Simulation summary

amorphous InGaZnO4 (cooled at 270 K/ps), O atom (bonded to 1 In, 2 Ga and 1 Zn; 3.44 Å from the defect) at interstitial H (charge +1; as a hydroxyl; nearest metals Ga at 2.4 Å, Ga at 2.6 Å, In at 2.7 Å, In at 2.8 Å and Ga at 2.9 Å) by r2SCAN (remark: such values missed their lab check; a learned potential made the glass; the sign means little, as η is near 1) -> quadrupole coupling C_Q of ¹⁷O -1.05 MHz, field-gradient asymmetry η 0.94
amorphous SiO2 surface with a coverage of 4.1 OH/nm², etch step (*O)3SiF + H2(g) → (*O)2SiHF + *OH (H2 breaking the Si-O back bond), at the Si that starts bonded to F at 1.58, O at 1.60, O at 1.61 and O at 1.63 Å, whose 1.63 Å bond breaks, 1.45 nm² cell by transition-state theory on HSE06-D3(BJ)//r2SCAN+rVV10 (remark: r2SCAN+rVV10 missed its lab check on barriers; one patch of a glass that a learned potential made; one site of one small amorphous model; the reference surface relaxed to a lower form; the surface is metastable, as it has a lower form) -> log10 of the rate of crossing the barrier in s⁻¹ (from the gas at 1 Torr, per free site, 25 °C) -36.5, log10 of the rate of crossing the barrier in s⁻¹ (from the gas at 1 Torr, per free site, 250 °C) -19.2, log10 of the rate of crossing the barrier in s⁻¹ (from the gas at 1 Torr, per free site, 600 °C) -10.0